Simulation summary

Within rSCAN, Mg₂Sc₂Ni [I4/mmm] (remark: doubtful: it includes the strain energy of another functional's geometry) is found to have an energy of formation of -0.24 eV/atom.